Calculations on MoO2Cl2 (R32) with an independent-particle absorption spectrum (r²SCAN, shifted to HSE06's gap) yield a calculated absorption onset relative to the band gap of 0.12 eV, a birefringence Δn at 589 nm of 0.314 and an index of refraction at 589 nm of 2.13.
Calculations on K3As4OBr2Cl4F7 (P1) (gap: HSE06, wavelength: 589, thickness: 500) with an independent-particle absorption spectrum (r²SCAN, shifted to HSE06's gap) yield a calculated absorption onset relative to the band gap of 0.01 eV, an index of refraction at 589 nm of 1.68 and a birefringence Δn at 589 nm of 0.347.
Calculations on GaIn$_2$GeS$_3$ (P-3m1, No. 164) with an independent-particle absorption spectrum (r²SCAN, shifted to HSE06's gap) yield a calculated absorption onset relative to the band gap of 0.57 eV, a birefringence Δn at 589 nm of 0.066 and an index of refraction at 589 nm of 2.96.
With an independent-particle absorption spectrum (r²SCAN, shifted to HSE06's gap), we obtain for Ba$_{13}$GeO$_{14}$ (P2$_1$/m, No. 11) (gap: HSE06, wavelength: 589, thickness: 500) a calculated absorption onset relative to the band gap of 0.00 eV, an index of refraction at 589 nm of 2.04 and a birefringence Δn at 589 nm of 0.125.